Simulation summary

RhTe6Br3 (space group R-3c)
functional: r2SCAN+rVV10
isochoric specific heat at 298 K: 0.218 J/(g K)

silver zinc indium sulfide (AgZn3InS5) (space group P1)
functional: r2SCAN + spin-orbit coupling
undoped Seebeck coefficient (900 K): -797 μV/K